Relaxed structures from a DFT study of a Ga vacancy near the interface of Al2O3 on Ga-terminated GaAs(001)

They can include metastable forms and reference structures, such as a clean host or a free molecule. Learned potentials proposed many of the starting structures, and made any amorphous part.

A periodic cell (Al56As48Ga55H2O95, charge -1, net moment 2 μB), relaxed in HSE06:
256
Lattice="11.3358 0 0 0 11.3358 0 -0.0466 0.1965 31.2178" pbc="T T T"
O 1.751 4.082 0.232
Ga 8.673 8.694 0.168
Ga 2.569 8.825 0.241
Ga 8.166 2.741 0.272
Ga 5.805 5.489 0.341
Ga 0.138 11.256 0.337
Ga 5.263 0.471 0.497
Ga 2.865 2.903 0.99
As 9.815 4.29 1.402
As 1.26 7.149 1.485
As 7.068 7.263 1.497
As 4.105 10.05 1.717
As 9.9 10.052 1.758
As 1.346 1.331 1.941
As 6.961 1.461 1.89
As 4.374 4.431 1.981
Ga 8.46 5.742 2.946
Ga 11.221 2.962 3.019
Ga 5.613 8.601 3.031
Ga 2.697 5.843 3.063
Ga 11.304 8.528 3.084
Ga 8.447 0.038 3.219
Ga 2.797 11.34 3.329
Ga 5.7 2.956 3.379
As 9.846 1.559 4.525
As 1.331 4.344 4.469
As 9.85 7.121 4.472
As 4.162 7.226 4.486
As 7.136 4.444 4.605
As 1.34 9.916 4.619
As 7.002 9.951 4.555
As 4.213 1.48 4.665
Ga 11.258 0.089 5.942
Ga 11.275 5.75 5.936
Ga 2.746 2.946 5.972
Ga 8.468 2.942 6.008
Ga 5.579 5.82 5.956
Ga 8.441 8.536 5.961
Ga 2.807 8.567 6.046
Ga 5.637 11.369 6.066
As 9.842 10.013 7.346
As 1.347 1.489 7.369
As 7.06 1.508 7.4
As 4.172 4.376 7.356
As 9.879 4.352 7.394
As 1.356 7.134 7.386
As 6.988 7.205 7.419
As 4.241 9.933 7.488
Ga 2.782 0.063 8.822
Ga 5.593 2.936 8.764
Ga 11.268 2.905 8.815
Ga 8.418 5.759 8.816
Ga 11.275 8.601 8.766
Ga 2.83 5.814 8.863
Ga 8.411 11.362 8.853
As 6.877 9.846 9.948
As 4.32 7.368 9.993
As 4.207 1.499 10.196
As 9.85 1.478 10.214
As 1.369 4.335 10.158
As 6.996 4.34 10.223
As 9.838 7.199 10.19
As 1.353 9.991 10.237
Ga 11.296 5.771 11.546
Ga 5.544 5.88 11.518
Ga 8.351 8.669 11.514
Ga 5.697 11.335 11.494
Ga 2.755 2.917 11.574
Ga 8.394 2.864 11.626
Ga 2.84 8.528 11.588
Ga 11.28 0.091 11.655
As 9.887 4.319 12.917
As 4.154 4.378 12.921
As 1.344 7.135 13.024
As 6.975 7.264 13.003
As 4.257 10.03 12.995
As 9.846 9.967 13.017
As 6.977 1.431 13.064
As 1.379 1.532 13.052
Ga 8.471 5.777 14.216
Ga 2.898 0.149 14.408
Ga 5.487 2.949 14.355
Ga 11.271 2.986 14.428
Ga 2.77 5.704 14.425
Ga 5.543 8.614 14.549
Ga 11.3 8.591 14.456
Ga 8.428 11.316 14.467
As 6.988 4.438 15.56
As 9.865 1.488 15.789
As 9.83 7.051 15.809
As 1.577 9.966 15.761
As 1.354 4.318 15.949
As 4.008 7.192 15.879
As 4.119 1.652 15.969
As 7.079 9.958 16.064
Ga 8.215 2.889 16.883
Ga 0.225 0.195 16.963
Ga 5.624 5.822 17.034
Ga 5.81 0.399 17.208
Ga 0.153 5.979 17.311
Ga 8.201 8.037 17.326
Ga 2.382 2.725 17.586
Ga 2.656 8.563 17.641
O 6.987 1.78 17.892
O 0.906 7.676 17.903
O 6.668 7.165 17.951
H 5.035 4.763 18.055
O 1.29 1.24 18.18
O 11.169 10.416 18.428
O 8.702 3.682 18.459
O 4.309 8.387 18.651
O 4.799 11.215 18.684
Al 11.112 8.707 18.799
O 11.248 5.08 18.92
O 9.429 8.023 18.852
O 2.82 3.881 19.003
O 2.314 9.987 19.215
Al 7.548 2.442 19.493
Al 5.819 7.62 19.533
Al 1.123 11.296 19.539
Al 10.023 3.878 19.679
Al 4.004 9.745 19.78
Al 5.22 0.775 20.094
O 6.386 3.78 20.085
Al 4.383 4.04 20.069
Al 1.377 4.749 20.112
O 4.935 6.064 20.23
O 6.927 0.747 20.322
O 9.129 2.31 20.32
O 1.888 6.587 20.286
O 0.335 3.172 20.353
O 7.35 6.915 20.398
O 6.074 9.299 20.459
Al 8.887 7.699 20.567
O -0.02 8.592 20.581
O 4.359 2.219 20.675
Al 7.222 5.207 20.806
O 10.902 11.284 20.78
O 9.038 4.915 20.862
O 1.858 0.889 20.999
Al 3.474 6.69 21.037
O 8.743 9.375 21.11
O 3.825 8.444 21.166
Al 7.335 10.502 21.209
O 4.286 11.011 21.177
O 3.098 4.651 21.275
Al 9.738 1.125 21.355
Al 0.579 7.072 21.402
O 0.302 5.298 21.646
Al 10.412 9.798 21.583
Al 0.899 2.208 21.666
Al 3.398 1.175 21.803
O 9.887 7.144 22.047
O 8.567 0.247 22.234
Al 5.028 9.271 22.231
Al 9.988 5.271 22.385
O 6.756 5.21 22.528
O 10.768 1.848 22.621
O 2.157 2.748 22.819
O 6.475 10.327 22.849
O 3.549 6.553 22.913
Al 2.986 4.479 23.029
O 1.055 7.686 23.01
O 6.038 7.876 23.042
O 6.674 2.116 23.274
O 9.019 3.861 23.317
Al 5.39 6.189 23.327
O 10.752 9.688 23.321
O 3.987 0.858 23.45
Al 7.229 3.802 23.513
O 4.632 4.378 23.626
O 3.727 9.409 23.595
Al 7.661 0.35 23.76
Al 10.654 7.626 23.817
Al 2.653 7.923 23.781
Al 9.838 2.462 23.997
O 10.631 5.831 24.02
Al 7.131 8.871 24.091
O 1.489 0.686 24.273
Al 5.334 1.62 24.278
Al 3.081 10.898 24.445
Al 0.38 10.665 24.469
Al 1.534 2.574 24.605
O 2.029 4.442 24.554
O 8.244 10.193 24.578
O 8.774 7.815 24.687
O 8.764 1.397 24.841
O 11.156 3.09 24.954
O 1.766 9.692 25.005
O 5.305 6.288 25.081
O 6.422 0.501 25.213
O 6.819 4.216 25.163
Al 5.011 4.459 25.411
Al 10.869 4.809 25.391
O 4.675 2.649 25.518
O 2.325 7.187 25.461
Al 9.483 9.38 25.502
O 11.024 8.176 25.561
O 6.112 8.96 25.629
O 10.612 10.774 25.825
O 3.989 11.398 25.925
Al 2.244 5.464 26.008
Al 1.337 8.468 26.218
O 9.393 5.134 26.328
Al 5.857 7.335 26.343
Al 7.795 1.149 26.418
O 2.021 2.297 26.368
Al 5.648 10.53 26.374
Al 8.963 7.1 26.501
Al 3.697 1.727 26.598
O 3.754 4.875 26.638
Al 7.607 4.572 26.722
O 0.625 5.235 26.726
O 7.342 6.508 26.821
O 7.918 2.778 27.039
O 8.885 8.91 27.099
O 4.617 7.243 27.589
Al 10.536 11.08 27.555
O 6.686 11.49 27.61
O 2.082 9.021 27.742
O 9.077 0.684 27.796
Al 0.856 2.296 27.769
O 6.041 4.533 27.79
O 4.822 9.847 27.845
O 0.692 0.554 28.021
O 10.669 3.162 27.987
O 9.948 6.915 27.991
Al 10.4 5.174 28.09
O 4.343 1.675 28.213
Al 4.5 5.545 28.259
Al 9.009 2.652 28.425
Al 3.737 8.545 28.385
O 11.009 9.697 28.513
O 8.61 4.515 28.724
Al 9.66 8.544 28.768
Al 4.823 11.316 28.776
Al 1.42 10.351 28.922
O 1.861 2.838 29.106
O 3.01 5.394 29.085
Al 7.691 11.454 29.218
Al 6.937 4.852 29.285
O 3.016 11.295 29.283
Al 3.13 1.718 29.532
O 0.089 5.337 29.58
O 5.663 6.009 29.74
O 8.425 9.844 29.716
Al 1.709 4.577 29.781
O 8.29 1.847 29.875
O 3.492 8.495 30.056
O 6.006 11.454 30.081
H 10.782 0.97 30.419
O 9.784 7.721 30.465
O 1.176 10.15 30.705
O 6.917 4.224 30.918
O 3.932 1.965 31.052
Ga 10.859 6.254 31.146

A periodic cell (Al56As48Ga55H2O95, charge -2, net moment 1 μB), relaxed in HSE06:
256
Lattice="11.3358 0 0 0 11.3358 0 -0.0466 0.1965 31.2178" pbc="T T T"
O 1.764 4.074 0.221
Ga 8.675 8.682 0.173
Ga 2.572 8.815 0.245
Ga 8.173 2.734 0.276
Ga 5.812 5.484 0.346
Ga 0.138 11.247 0.337
Ga 5.268 0.458 0.502
Ga 2.871 2.897 0.995
As 9.825 4.276 1.392
As 1.274 7.135 1.48
As 7.075 7.253 1.501
As 4.105 10.043 1.717
As 9.906 10.039 1.755
As 1.348 1.324 1.934
As 6.973 1.44 1.882
As 4.383 4.424 1.98
Ga 8.475 5.72 2.949
Ga 11.227 2.951 3.029
Ga 5.613 8.595 3.041
Ga 2.714 5.838 3.077
Ga 11.313 8.511 3.083
Ga 8.454 0.02 3.228
Ga 2.795 11.336 3.334
Ga 5.711 2.939 3.371
As 9.856 1.541 4.53
As 1.344 4.332 4.472
As 9.864 7.105 4.459
As 4.185 7.203 4.493
As 7.147 4.413 4.586
As 1.339 9.904 4.616
As 7.02 9.928 4.558
As 4.218 1.479 4.659
Ga 11.283 5.739 5.938
Ga 11.254 0.066 5.961
Ga 2.764 2.947 5.989
Ga 8.477 2.931 6.01
Ga 5.681 5.839 5.975
Ga 8.408 8.441 5.98
Ga 2.818 8.558 6.034
Ga 5.643 11.36 6.051
As 4.194 4.399 7.345
As 9.813 9.987 7.337
As 1.353 1.48 7.375
As 7.055 1.503 7.402
As 9.871 4.357 7.398
As 1.36 7.137 7.389
As 6.857 7.337 7.476
As 4.24 9.938 7.462
Ga 8.349 5.826 8.722
Ga 5.586 2.945 8.763
Ga 11.262 2.91 8.812
Ga 11.262 8.604 8.765
Ga 2.794 11.386 8.835
Ga 2.859 5.84 8.87
Ga 8.382 11.333 8.861
As 4.326 7.411 10.026
As 6.829 9.85 9.988
As 1.37 4.352 10.148
As 4.208 1.504 10.208
As 9.833 1.475 10.204
As 6.993 4.37 10.201
As 9.804 7.201 10.169
As 1.347 9.986 10.247
Ga 11.274 5.783 11.524
Ga 5.523 5.888 11.514
Ga 8.338 8.69 11.511
Ga 5.715 11.357 11.522
Ga 11.269 0.098 11.645
Ga 2.745 2.927 11.566
Ga 8.379 2.883 11.603
Ga 2.828 8.51 11.608
As 9.876 4.326 12.91
As 4.147 4.381 12.927
As 1.369 1.537 13.05
As 1.313 7.138 13.035
As 6.97 7.268 13.005
As 4.245 10.045 13.005
As 9.84 9.972 13.022
As 6.971 1.464 13.083
Ga 8.462 5.783 14.213
Ga 2.888 0.157 14.409
Ga 5.475 2.963 14.367
Ga 11.26 2.99 14.417
Ga 2.751 5.705 14.416
Ga 5.539 8.624 14.539
Ga 11.286 8.599 14.461
Ga 8.422 11.33 14.46
As 6.982 4.448 15.572
As 9.859 1.495 15.793
As 9.82 7.056 15.815
As 1.569 9.972 15.768
As 4.006 7.187 15.871
As 4.108 1.658 15.98
As 1.343 4.318 15.95
As 7.075 9.965 16.063
Ga 8.205 2.89 16.884
Ga 0.216 0.2 16.964
Ga 5.62 5.827 17.039
Ga 5.8 0.398 17.204
Ga 0.144 5.98 17.307
Ga 8.196 8.047 17.323
Ga 2.375 2.728 17.582
Ga 2.662 8.545 17.612
O 6.975 1.782 17.902
O 0.909 7.671 17.908
O 6.665 7.172 17.958
H 5.027 4.774 18.073
O 1.28 1.246 18.188
O 11.16 10.421 18.434
O 8.694 3.682 18.465
O 4.303 8.385 18.659
O 4.795 11.204 18.687
Al 11.118 8.71 18.795
O 11.242 5.082 18.923
O 9.433 8.028 18.854
O 2.81 3.882 19.01
O 2.301 9.991 19.226
Al 7.545 2.446 19.494
Al 5.821 7.627 19.535
Al 1.118 11.301 19.538
Al 10.018 3.88 19.679
Al 3.985 9.744 19.778
Al 5.221 0.767 20.09
O 6.383 3.782 20.093
Al 4.383 4.035 20.064
Al 1.373 4.748 20.104
O 4.948 6.075 20.242
O 6.926 0.743 20.327
O 9.125 2.31 20.324
O 1.893 6.582 20.289
O 0.33 3.173 20.357
O 7.357 6.919 20.401
O 6.078 9.297 20.47
Al 8.893 7.703 20.563
O -0.017 8.591 20.582
O 4.36 2.213 20.669
Al 7.218 5.214 20.807
O 10.902 11.287 20.784
O 9.036 4.915 20.866
O 1.858 0.893 21.003
Al 3.479 6.69 21.037
O 8.747 9.377 21.114
O 3.817 8.446 21.172
Al 7.337 10.501 21.211
O 4.285 11.008 21.18
O 3.115 4.652 21.279
Al 9.738 1.127 21.357
Al 0.583 7.071 21.4
O 0.305 5.298 21.647
Al 10.417 9.798 21.581
Al 0.9 2.212 21.668
Al 3.4 1.173 21.8
O 9.891 7.145 22.047
O 8.568 0.249 22.237
Al 5.029 9.275 22.226
Al 9.99 5.273 22.383
O 6.76 5.215 22.532
O 10.769 1.849 22.623
O 2.157 2.754 22.82
O 3.552 6.553 22.917
O 6.478 10.329 22.852
Al 2.992 4.482 23.031
O 1.059 7.686 23.009
O 6.038 7.878 23.043
O 6.676 2.12 23.274
O 9.022 3.862 23.319
Al 5.393 6.191 23.328
O 10.757 9.688 23.318
O 3.988 0.863 23.448
Al 7.232 3.805 23.514
O 4.638 4.378 23.63
O 3.731 9.413 23.596
Al 7.663 0.351 23.761
Al 10.656 7.626 23.814
Al 2.657 7.925 23.779
Al 9.841 2.464 23.999
O 10.635 5.831 24.018
Al 7.132 8.873 24.09
O 1.492 0.687 24.27
Al 5.336 1.623 24.279
Al 3.084 10.901 24.444
Al 0.383 10.666 24.467
Al 1.539 2.577 24.605
O 2.034 4.445 24.556
O 8.247 10.194 24.577
O 8.777 7.816 24.683
O 8.768 1.396 24.839
O 11.16 3.092 24.952
O 1.769 9.693 25.003
O 5.312 6.29 25.081
O 6.424 0.502 25.21
O 6.825 4.218 25.164
Al 5.019 4.46 25.415
Al 10.873 4.811 25.39
O 4.681 2.65 25.521
O 2.329 7.189 25.459
Al 9.486 9.379 25.501
O 11.028 8.175 25.557
O 6.116 8.961 25.629
O 10.616 10.772 25.821
O 3.992 11.401 25.922
Al 2.249 5.466 26.011
Al 1.339 8.468 26.217
O 9.397 5.134 26.323
Al 5.863 7.337 26.344
Al 7.802 1.144 26.419
O 2.025 2.297 26.365
Al 5.653 10.532 26.375
Al 8.967 7.1 26.5
Al 3.701 1.727 26.6
O 3.76 4.877 26.636
Al 7.614 4.569 26.726
O 0.629 5.238 26.723
O 7.347 6.509 26.82
O 7.922 2.774 27.034
O 8.888 8.908 27.095
O 4.623 7.244 27.587
Al 10.541 11.077 27.552
O 6.699 11.483 27.602
O 2.086 9.02 27.737
O 9.087 0.685 27.787
Al 0.859 2.292 27.768
O 6.043 4.531 27.784
O 4.821 9.849 27.839
O 0.698 0.55 28.013
O 10.672 3.159 27.981
O 9.951 6.914 27.987
Al 10.401 5.173 28.092
O 4.347 1.669 28.213
Al 4.505 5.548 28.262
Al 9.013 2.644 28.422
Al 3.739 8.544 28.382
O 11.014 9.691 28.504
O 8.609 4.513 28.711
Al 9.661 8.544 28.773
Al 4.815 11.309 28.783
Al 1.423 10.345 28.925
O 1.868 2.838 29.097
O 3.005 5.401 29.069
Al 7.691 11.447 29.221
Al 6.937 4.844 29.285
O 3.013 11.296 29.279
Al 3.133 1.718 29.536
O 0.093 5.333 29.574
O 5.663 6 29.737
O 8.429 9.835 29.707
Al 1.714 4.577 29.776
O 8.289 1.839 29.865
O 3.496 8.503 30.05
O 6.008 11.441 30.075
H 10.786 0.95 30.405
O 9.788 7.715 30.46
O 1.178 10.14 30.701
O 6.921 4.214 30.912
O 3.942 1.959 31.049
Ga 10.867 6.247 31.152

A periodic cell (Al56As48Ga55H2O95, charge -3), relaxed in HSE06:
256
Lattice="11.3358 0 0 0 11.3358 0 -0.0466 0.1965 31.2178" pbc="T T T"
O 1.785 4.107 0.209
Ga 8.665 8.692 0.181
Ga 8.166 2.742 0.287
Ga 2.565 8.83 0.257
Ga 0.123 11.259 0.343
Ga 5.805 5.491 0.36
Ga 5.259 0.47 0.514
Ga 2.869 2.921 1
As 9.817 4.287 1.396
As 1.269 7.149 1.487
As 7.068 7.261 1.502
As 4.1 10.053 1.725
As 9.888 10.054 1.756
As 1.341 1.343 1.923
As 6.965 1.447 1.888
As 4.378 4.441 1.992
Ga 11.219 2.959 3.038
Ga 8.469 5.727 2.964
Ga 2.719 5.866 3.102
Ga 11.3 8.528 3.087
Ga 5.611 8.601 3.062
Ga 8.43 11.349 3.248
Ga 2.779 11.353 3.335
Ga 5.702 2.95 3.379
As 9.84 1.546 4.524
As 1.338 4.349 4.469
As 9.856 7.118 4.464
As 4.178 7.235 4.523
As 4.209 1.495 4.647
As 7.139 4.423 4.595
As 1.325 9.912 4.607
As 6.992 9.938 4.587
Ga 11.286 5.754 5.946
Ga 11.249 0.075 5.952
Ga 8.466 2.927 6.017
Ga 2.755 2.954 5.981
Ga 5.689 5.86 5.998
Ga 8.388 8.433 6.001
Ga 2.85 8.664 6.071
Ga 5.532 11.331 6.09
As 4.203 4.39 7.343
As 9.823 9.978 7.333
As 1.342 1.49 7.363
As 7.035 1.48 7.382
As 9.888 4.341 7.391
As 1.386 7.156 7.37
As 6.882 7.314 7.532
As 4.336 9.839 7.574
Ga 8.377 5.793 8.694
Ga 2.824 11.352 8.701
Ga 5.596 2.926 8.762
Ga 11.272 2.9 8.796
Ga 11.281 8.591 8.763
Ga 8.378 11.322 8.843
Ga 2.87 5.84 8.855
As 4.364 7.375 10.038
As 6.862 9.817 10.002
As 1.389 4.335 10.139
As 4.2 1.464 10.167
As 9.844 1.455 10.193
As 7.016 4.346 10.197
As 9.827 7.173 10.159
As 1.381 9.991 10.212
Ga 2.765 2.885 11.533
Ga 5.536 5.847 11.51
Ga 11.293 5.763 11.509
Ga 8.378 8.668 11.501
Ga 5.719 11.343 11.489
Ga 8.393 2.858 11.59
Ga 2.846 8.502 11.572
Ga 11.29 11.405 11.618
As 4.165 4.326 12.912
As 9.894 4.303 12.903
As 1.381 1.511 13.04
As 1.335 7.123 13.02
As 7.003 7.235 12.99
As 4.262 10.028 12.993
As 9.871 9.951 13.023
As 6.981 1.438 13.074
Ga 8.482 5.757 14.208
Ga 2.905 0.136 14.397
Ga 5.492 2.933 14.368
Ga 11.272 2.963 14.404
Ga 2.747 5.643 14.367
Ga 8.439 11.311 14.444
Ga -0.021 8.579 14.456
Ga 5.593 8.617 14.497
As 7.012 4.412 15.576
As 9.882 1.463 15.789
As 9.832 7.042 15.809
As 4.087 7.094 15.779
As 1.603 9.944 15.777
As 1.347 4.3 15.948
As 4.109 1.642 15.983
As 7.094 9.953 16.06
Ga 8.22 2.845 16.888
Ga 0.236 0.171 16.974
Ga 5.675 5.798 17.05
Ga 5.788 0.367 17.199
Ga 0.138 5.965 17.298
Ga 8.231 8.049 17.33
Ga 2.748 8.358 17.428
Ga 2.371 2.715 17.582
O 6.968 1.758 17.909
O 0.965 7.638 17.889
O 6.665 7.198 17.952
H 5.033 4.785 18.094
O 1.26 1.258 18.201
O 11.125 10.428 18.436
O 8.684 3.66 18.469
O 4.244 8.38 18.641
O 4.762 11.161 18.671
O 9.495 8.02 18.84
Al 11.208 8.718 18.795
O 11.235 5.071 18.921
O 2.804 3.863 19.026
O 2.192 10.033 19.365
Al 7.532 2.432 19.5
Al 5.834 7.649 19.539
Al 1.069 11.347 19.578
Al 10.001 3.875 19.687
Al 3.855 9.719 19.765
Al 5.22 0.704 20.07
O 6.368 3.775 20.101
Al 4.384 3.977 20.073
Al 1.359 4.74 20.093
O 6.921 0.717 20.322
O 9.107 2.309 20.343
O 4.994 6.107 20.255
O 1.901 6.554 20.299
O 0.313 3.172 20.368
O 7.393 6.928 20.378
Al 8.932 7.705 20.541
O 6.102 9.28 20.479
O 4.367 2.165 20.645
O -0.008 8.573 20.589
Al 7.194 5.233 20.8
O 10.894 11.297 20.796
O 9.024 4.914 20.868
O 1.839 0.937 21.041
Al 3.498 6.667 21.033
O 8.767 9.376 21.105
O 3.812 8.43 21.161
Al 7.35 10.486 21.213
O 4.277 10.971 21.178
O 3.168 4.647 21.291
Al 9.732 1.134 21.376
Al 0.595 7.062 21.411
Al 10.434 9.792 21.574
Al 0.894 2.253 21.706
O 0.304 5.29 21.654
Al 3.409 1.136 21.778
O 9.895 7.144 22.049
O 8.56 0.249 22.242
Al 5.025 9.28 22.198
Al 9.981 5.278 22.384
O 6.752 5.227 22.53
O 10.758 1.86 22.642
O 2.128 2.813 22.856
O 3.545 6.551 22.923
O 6.474 10.33 22.85
O 1.059 7.686 23.017
O 6.027 7.885 23.044
Al 2.992 4.508 23.05
O 6.668 2.136 23.273
O 9.014 3.875 23.325
Al 5.39 6.199 23.335
O 10.76 9.699 23.315
O 3.982 0.878 23.436
Al 7.224 3.82 23.515
O 4.638 4.387 23.649
O 3.721 9.423 23.583
Al 7.653 0.36 23.761
Al 10.65 7.632 23.814
Al 2.657 7.934 23.781
Al 9.833 2.482 24.014
O 10.631 5.839 24.02
Al 7.116 8.89 24.087
O 1.49 0.707 24.274
Al 5.326 1.64 24.276
Al 3.078 10.913 24.438
Al 0.38 10.685 24.463
Al 1.533 2.608 24.62
O 2.029 4.482 24.581
O 8.239 10.205 24.579
O 8.775 7.827 24.682
O 8.76 1.405 24.839
O 11.152 3.11 24.967
O 1.764 9.709 25
O 5.309 6.305 25.087
O 6.414 0.515 25.204
O 6.828 4.234 25.168
Al 5.023 4.472 25.431
Al 10.878 4.832 25.399
O 4.677 2.66 25.529
O 2.332 7.211 25.47
Al 9.481 9.391 25.498
O 11.024 8.186 25.557
O 6.107 8.978 25.631
O 10.612 10.783 25.817
O 3.985 11.414 25.914
Al 2.248 5.492 26.037
Al 1.332 8.488 26.217
O 9.396 5.152 26.325
Al 5.862 7.353 26.347
Al 7.8 1.153 26.419
O 2.021 2.314 26.372
Al 5.648 10.551 26.38
Al 8.963 7.116 26.502
Al 3.694 1.735 26.603
O 3.761 4.89 26.643
Al 7.616 4.584 26.735
O 0.623 5.261 26.737
O 7.343 6.526 26.823
O 7.915 2.785 27.03
O 8.883 8.922 27.092
Al 10.538 11.092 27.55
O 4.624 7.264 27.59
O 6.709 11.488 27.593
O 2.076 9.038 27.738
O 9.091 0.707 27.779
Al 0.851 2.309 27.774
O 6.033 4.545 27.778
O 4.805 9.869 27.839
O 0.692 0.566 28.013
O 10.663 3.175 27.985
O 9.942 6.932 27.99
Al 10.389 5.191 28.099
O 4.334 1.671 28.217
Al 4.491 5.569 28.265
Al 9.004 2.649 28.421
Al 3.727 8.557 28.381
O 11.005 9.706 28.503
O 8.59 4.526 28.699
Al 9.649 8.561 28.78
Al 4.781 11.312 28.806
Al 1.408 10.356 28.936
O 2.959 5.461 29.026
O 1.866 2.866 29.092
Al 7.675 11.457 29.225
Al 6.917 4.845 29.288
O 2.99 11.315 29.292
Al 3.12 1.739 29.544
O 0.074 5.345 29.581
O 5.632 5.989 29.742
O 8.418 9.848 29.703
Al 1.702 4.61 29.767
O 8.274 1.847 29.86
O 3.488 8.535 30.048
O 5.993 11.449 30.073
H 10.78 0.953 30.395
O 9.78 7.731 30.461
O 1.163 10.146 30.706
O 6.913 4.219 30.912
O 3.941 1.979 31.047
Ga 10.859 6.264 31.168
